Calculated properties

Crystal; Space group; Case; Functional; Result
monoclinic LaYZn2As2O2; P21/m; SL with (m, n) = (2, 2); SevenNet-l3i5 (machine-learned potential); "G_H 18.97 GPa; Young's modulus (Voigt–Reuss–Hill average) 51.20 GPa; Poisson's ratio ν_H in the Hill approximation 0.349; longitudinal wave velocity of the polycrystalline aggregate 3.686 km/s; transverse elastic wave velocity in the polycrystal 1.774 km/s; Debye temperature from elastic wave velocities 224.1 K"
hexagonal Ba2Cu2BiAs; P-6m2; SL with (m, n) = (1, 1); PET-MAD-S 1.6 (machine-learned potential); "G_H 27.41 GPa; Young's modulus (Voigt–Reuss–Hill average) 69.60 GPa; highest Γ-point phonon frequency of the simulation cell 179.5 cm⁻¹; Poisson's ratio ν_H in the Hill approximation 0.270; longitudinal wave velocity of the polycrystalline aggregate 3.584 km/s; transverse elastic wave velocity in the polycrystal 2.013 km/s"
BaSrAu2Si2; P-6m2; 1 + 1 superlattice; SevenNet-l3i5 (machine-learned potential); B_0 58 GPa
orthorhombic CoNiInBi; Pmn21; -; PET-OMat-S (machine-learned potential); "G_H 37.07 GPa; Young's modulus (Voigt–Reuss–Hill average) 97.94 GPa; Poisson's ratio ν_H in the Hill approximation 0.321; longitudinal wave velocity of the polycrystalline aggregate 3.751 km/s; transverse elastic wave velocity in the polycrystal 1.925 km/s; Debye temperature from elastic wave velocities 243.5 K"